## reaction [Al(OH)₃–NH₂]⁻(aq) + H₃PO₄(aq) (Al–N cleavage, cluster model of AlN in alkali), 3 additional explicit water molecules, 1 M etchant, pathway in which the metal first binds the incoming group
ωB97M-V/SMD//B3LYP-D4 results
remark: this method missed its lab check; the metal has fewer neighbors than in many solids, so may react far more easily than its film; the metal may hold too few waters; ωB97M-V's barriers on metals are below measured ones
activation free energy at 25 °C (largest rise from the reactants or any earlier minimum): 22.0 kJ mol⁻¹
log₁₀(k_TST/s⁻¹) per bond (25 °C, [etchant] = 1 M): 8.9

## Ge-O bond breaking by H2O in the water-solvated Ge(OH)₃-OGe(OH)₃ cluster model of GeO₂, associative mechanism, in pure water, 3 extra water molecules treated explicitly
r2SCAN-D4/SMD//B3LYP-D4 results
remark: this method missed its lab check
activation free energy at 25 °C (largest rise from the reactants or any earlier minimum): 38.4 kJ mol⁻¹
log10(k_Eyring/s⁻¹) per bond at 25 °C in pure water: 6.1

## Si–O bond cleavage in Si(OSiH₃)₂F-OSiH₃ (SiO₂ cluster model) by HF with acetic acid in aqueous solution, 3 extra explicit H2O, [preassociated etchant] = 1 M, associative alternative to the lowest-energy path found
ωB97M-V/SMD//B3LYP-D4 results
remark: this method missed its lab check
activation free energy at 25 °C (largest rise from the reactants or any earlier minimum): 45.9 kJ mol⁻¹

## H₂PO₄⁻-assisted Si–O hydrolysis step in the aqueous etching of SiO₂ (modeled by the Si(OH)₃-OSi(OH)₃ cluster), 3 additional explicit H₂O, etchant at 1 mol L⁻¹, associative reaction path
ωB97M-V/SMD//B3LYP-D4 results
remark: this method missed its lab check
activation free energy at 25 °C (largest rise from the reactants or any earlier minimum): 66.7 kJ mol⁻¹
log₁₀(k_TST/s⁻¹) per bond (25 °C, [etchant] = 1 M): 1.1
base-10 logarithm of the second-order rate constant per bond in L/(mol·s) from the Eyring equation at 25 °C and infinite dilution: 3.7

## Si-Sn bond breaking by H2O in the water-solvated Si(OH)₃-SnH₃ cluster model of SiGeSn, associative mechanism, in pure water, 3 extra water molecules treated explicitly
LC-ωPBE-D3(BJ)/SMD//B3LYP-D4 results
remark: this method missed its lab check
activation free energy at 25 °C (largest rise from the reactants or any earlier minimum): 82.1 kJ mol⁻¹
log10(k_Eyring/s⁻¹) per bond at 25 °C in pure water: -1.6

## aqueous hydrolysis of the silicon model compound Si(OH)₃-SiH₂OH at the Si-Si bond, competing associative path, not the lowest found, 3 extra explicit waters, pure water
r2SCAN-D4/SMD//B3LYP-D4 results
remark: this method missed its lab check
activation free energy at 25 °C (largest rise from the reactants or any earlier minimum): 103.5 kJ mol⁻¹

## Si–Si bond scission by aqueous OH⁻ in Si(GeH₃)₂(OH)-SiH₃ (SiGe cluster model), 3 additional explicit H₂O, etchant at 1 mol L⁻¹, associative reaction path
ωB97M-V/C-PCM//B3LYP-D4 results
remark: this method missed its lab check
activation free energy at 25 °C (largest rise from the reactants or any earlier minimum): 47.5 kJ mol⁻¹
log₁₀(k_TST/s⁻¹) per bond (25 °C, [etchant] = 1 M): 4.5

## the aqueous cleavage of the Si-N bond of SiH-NH at a corner of the cage Si4(NH)6, whose other corners bear H (a cluster model of silicon nitride) by HF2⁻, 3 further explicit waters, etchant at 1 mol/L, an alternative to the lowest path found, associative path
LC-ωPBE-D3(BJ)/SMD//B3LYP-D4 results
remark: this method missed its lab check; ωB97M-V's Si-N barriers are far below those from measured etch rates
activation free energy at 25 °C (largest rise from the reactants or any earlier minimum): 46.6 kJ mol⁻¹

## wet-etch step in which aqueous OH⁻ breaks the Si-Ge bond of the SiGe cluster model SiHF₂-GeH₃, extra explicit waters: 3, etchant: 1 M, mechanism: associative, path: alternative to the lowest found
ωB97M-V/C-PCM//B3LYP-D4 results
remark: this method missed its lab check; rough, as a constrained structure stands in for a saddle; ωB97M-V's barriers for Ge and SiGe are far above those from measured etch rates
activation free energy at 25 °C (largest rise from the reactants or any earlier minimum): 46.1 kJ mol⁻¹

## HF attack on a GeH₂(OH)-SiH₃ cluster representing SiGe with Ge–Si bond rupture in aqueous medium, extra explicit waters: 3, etchant: 1 M, mechanism: associative, path: alternative to the lowest found
ωB97M-V/C-PCM//B3LYP-D4 results
remark: this method missed its lab check; ωB97M-V's barriers for Ge and SiGe are far above those from measured etch rates
activation free energy at 25 °C (largest rise from the reactants or any earlier minimum): 169.2 kJ mol⁻¹

## the aqueous cleavage of the Ge-N bond of Ge(OH)3-NHGeH3 (a cluster model of germanium oxynitride) by F⁻, 3 further explicit waters, etchant at 1 mol/L, associative path
ωB97M-V/C-PCM//B3LYP-D4 results
remark: this method missed its lab check
activation free energy at 25 °C (largest rise from the reactants or any earlier minimum): 44.3 kJ mol⁻¹
log₁₀(k_TST/s⁻¹) per bond (25 °C, [etchant] = 1 M): 5.0

## HCl attack on an In(OH)₂(H₂O)-SbH₂ cluster representing InSb with In–Sb bond rupture in aqueous medium, extra explicit H2O: 3, etchant: 1 mol/L, preassociated, pathway: metal binds incoming ligand first
ωB97M-V/SMD//B3LYP-D4 results
remark: this method missed its lab check; the metal has fewer neighbors than in many solids, so may react far more easily than its film; the metal may hold too few waters; ωB97M-V's barriers on metals are below measured ones
activation free energy at 25 °C (largest rise from the reactants or any earlier minimum): 133.4 kJ mol⁻¹
log₁₀(k_TST/s⁻¹) per bond (25 °C, [preassociated etchant] = 1 M): -10.6

## HCl attack on a Ti(OH)₃-OTi(OH)₃ cluster representing TiO₂ with Ti–O bond rupture in aqueous medium, extra explicit H2O: 3, etchant: 1 mol/L, preassociated, pathway: metal binds incoming ligand first
ωB97M-V/SMD//B3LYP-D4 results
remark: this method missed its lab check; the metal has fewer neighbors than in many solids, so may react far more easily than its film; the metal may hold too few waters; ωB97M-V's barriers on metals are below measured ones; forms with a further bridge, which can be much lower, were left out
activation free energy at 25 °C (largest rise from the reactants or any earlier minimum): 51.7 kJ mol⁻¹
log₁₀(k_TST/s⁻¹) per bond (25 °C, [preassociated etchant] = 1 M): 3.7

## the aqueous cleavage of the Hf-O bond of Hf(OH)3-OSi(OH)3 (a cluster model of a silicate of Hf) by H3PO4, 3 further explicit waters, etchant at 1 mol/L, an alternative to the lowest path found, a path on which the metal first binds the new group
ωB97M-V/C-PCM//B3LYP-D4 results
remark: this method missed its lab check; the metal has fewer neighbors than in many solids, so may react far more easily than its film; the metal may hold too few waters; ωB97M-V's barriers on metals are below measured ones; forms with a further bridge, which can be much lower, were left out
activation free energy at 25 °C (largest rise from the reactants or any earlier minimum): 74.0 kJ mol⁻¹

## the aqueous cleavage of the Sn-O bond of Sn(OH)3-OSn(OH)3 (a cluster model of SnO2) by acid hydrolysis with H3O⁺, 3 further explicit waters, etchant at 1 mol/L, hydrolysis
PBE0-D3(BJ)/SMD//B3LYP-D4 results
remark: this method missed its lab check; the metal has fewer neighbors than in many solids, so may react far more easily than its film; the metal may hold too few waters; ωB97M-V's barriers on metals are below measured ones; forms with a further bridge, which can be much lower, were left out
activation free energy at 25 °C (largest rise from the reactants or any earlier minimum): 43.3 kJ mol⁻¹
log₁₀(k_TST/s⁻¹) per bond (25 °C, [etchant] = 1 M): 5.2

## H₂SO₄-assisted hydrolysis of the Si–O bond in the SiO₂ cluster model Si(OH)F₂-OSiH₃ in aqueous solution, reactants plus 3 explicit H2O, preformed etchant complex conc. 1 M, associative mechanism
ωB97M-V/SMD//B3LYP-D4 results
remark: this method missed its lab check
activation free energy at 25 °C (largest rise from the reactants or any earlier minimum): 51.3 kJ mol⁻¹
log₁₀(k_TST/s⁻¹) per bond (25 °C, [preassociated etchant] = 1 M): 3.8